Cu2 O1 (Pn-3m, #224), vacancy–zinc complex (V_O–Zn_Cu), charge -1, atom: Cu with 1 O at 1.94 Å, 2 Cu at 2.34 to 2.38 Å and 1 Zn at 2.58 Å, 1.5 Å from the defect by PBEsol ΔSCF on r2SCAN geometries (remark: such values missed their lab check, which had only other elements; less sure, as charge may have moved towards the hole) => Cu 2p core-level shift relative to the perfect crystal -0.49 eV
monoclinic HfO2 (P21/c, #14), copper–aluminum complex (Cu_i–Al_Hf), charge 0, atom: Cu with 5 O at 1.99 to 2.21 Å, 1 Al at 2.42 Å and 2 Hf at 2.80 to 2.82 Å, part of the defect by PBEsol ΔSCF on r2SCAN geometries (remark: such values missed their lab check, which had only other elements) => Cu 2p XPS chemical shift vs. Cu on the Hf site (q = -3) 2.06 eV